Simulation summary

Within PBEsol, BeZn3Te4 in P-43m (-3% biaxial strain in the (001) plane) (remark: without LO-TO splitting) is found to have a maximum zone-center phonon frequency (no LO-TO splitting) of 454 cm^-1.
BaPdAs in P-6m2, hexagonal was studied in LDA, where its θD from the mean sound velocity equals 228.5 K.
Rh3Pt3Au2Zn4 in I4/mmm (-0.8% uniaxial strain along [001]) was studied in r2SCAN, where its lowest ω_opt(Γ) (< 0 if imaginary) equals 70.14 cm^-1.
Within r2SCAN, double perovskite YBa2SbO6 is found to have a cell volume per atom of 15.0 A^3/atom.
In2AlN3 in P3m1 (at 15 GPa) was studied in PBEsol (remark: without LO-TO splitting), where its maximum zone-center phonon frequency (no LO-TO splitting) equals 816 cm^-1.
Within GW (G0W0@r2SCAN), PdRb2Se2 in Immm, orthorhombic is found to have a calculated band gap Eg of 2.20 eV.
HfZnO3 in R3c, rhombohedral was studied in r2SCAN, where its enthalpy of formation equals -2.86 eV per atom.
Within PBEsol+DMFT, AlCr3 in Pm-3n, cubic is found to have a calculated band gap Eg of 0.00 eV.